Computed values

rhombohedral In3Al2AsSb4 in R3m, #160 (at 1 GPa) was studied in GGA-PBEsol, where its atomic volume equals 30 Å³/atom.
Within GGA-PBEsol, orthorhombic PbGeO4 in Pnc2, #30 is found to have a B0 of 148 GPa.
orthorhombic V3NbN4 in Pmm2, #25 (on the lattice of Ta3NbN4) was studied in GGA-PBEsol, where its calculated band gap Eg equals 0.0 eV.
orthorhombic Co2C in Pnnm, #58 (-2.4% uniaxial strain along [100]) was studied in GGA-PBEsol, where its lowest Γ-point phonon frequency excluding acoustic modes (imaginary reported as negative) equals 150.7 cm-1.
LaLuCu2O2Se2 in P4mm was studied in PET-MAD-S 1.6 (machine-learned potential), where its atomic volume equals 17 Å³/atom.
InPO4 in I-4 was studied in GGA-PBEsol (remark: without LO-TO splitting), where its highest-frequency Γ mode without LO–TO splitting equals 1012 cm-1.
Ba2InPO6 in Fm-3m (+2.25% biaxial strain in the (001) plane) was studied in PET-OMat-S (machine-learned potential) (remark: without LO-TO splitting), where its highest-frequency Γ mode without LO–TO splitting equals 666 cm-1.
Within GGA-PBEsol, Au3GaSb2 in I4/mmm is found to have a formation energy of -0.1 eV atom⁻¹.
monoclinic CuBr3 in C2/m, #12 was studied in HSE06+D3(BJ) (remark: doubtful: the cells may differ in a second way, such as a distortion that only some of them made, so their differences needn't come from the stated change; without LO-TO splitting), where its highest-frequency Γ mode without LO–TO splitting equals 316 cm-1.
orthorhombic PdAg5 in Cmmm, #65 (+2.4% biaxial strain in the (100) plane, other dimensions held) was studied in HSE06, where its lowest Γ-point phonon frequency excluding acoustic modes (imaginary reported as negative) equals 79.77 cm-1.
orthorhombic Cd2Be3S3Se2 in Imm2, #44 was studied in r²SCAN (remark: doubtful), where its hole eff. mass (directional harmonic avg.) equals 0.471 m_0.
Within GGA-PBEsol, triclinic Sc3CuO6 in P-1, #2 (+1.5% biaxial strain in the (010) plane) is found to have a ΔE vs. the undeformed cell of 4.971 meV atom⁻¹ and an average in-plane stress (tensile positive) of 4.868 GPa.
Within EV93, cubic VRuCuZn in F-43m, #216 is found to have a net spin moment of 0.2 μB per atom.
tetragonal SnZnO2 in I4_1/amd, #141 was studied in r²SCAN, where its formation energy equals -1.1 eV atom⁻¹.
rhombohedral Ge9C in R3m, #160 (-0.8% uniaxial strain along [0001]) was studied in PET-OMAD-S (machine-learned potential), where its atomic volume equals 20 Å³/atom.
ferroelectric orthorhombic HfO2 (+1.2% shear strain between [100] and [010]) was studied in PET-OMat-S (machine-learned potential), where its ΔE vs. the undeformed cell equals 0.611 meV atom⁻¹ and its shear stress τ equals 1.463 GPa.
CsCl-type MnPd was studied in r2SCAN+rVV10 (remark: not the ground state), where its near-Fermi-level density of states (DOS, window half-width ≈ 0.2 eV) equals 0.510 states/eV per atom, its near-EF spin polarization equals -45.94 % and its maximum spin magnetic moment on a single atom equals 4.235 μ_B. Measurements on MnPd (P4/mmm) find an ordered moment of 4.4 μB (for Mn, neutron diffraction).
Within r²SCAN, orthorhombic WMoRu2 in Pmmm, #47 is found to have a B0 of 311 GPa.
Within PET-OMat-S (machine-learned potential), tetragonal MgZn2WN4 in I-42m, #121 is found to have a B0 of 132 GPa.
Within GGA-PBEsol, tetragonal MgCd2HgSe4 in I-42m, #121 is found to have a formation energy of -0.6 eV atom⁻¹.
cubic In3GaN4 in P-43m, #215 was studied in r²SCAN, where its B0 equals 152 GPa.
Within GGA-PBEsol, BaSr2SnN in P4/mmm is found to have a formation energy of -0.7 eV atom⁻¹.
trigonal TiWAu in P-3m1, #164 was studied in PET-OMAD-S (machine-learned potential), where its G_VRH equals 47.03 GPa, its isotropic Young's modulus in the Voigt–Reuss–Hill (VRH) scheme equals 130.4 GPa, its elastic modulus C11 equals 325.5 GPa, its elastic modulus C12 equals 177.7 GPa, its elastic modulus C13 equals 112.2 GPa and its elastic modulus C33 equals 283.4 GPa.
Within WC, orthorhombic SrCu3O4 in Cmmm, #65 (remark: doubtful) is found to have a formation energy of -1.2 eV atom⁻¹.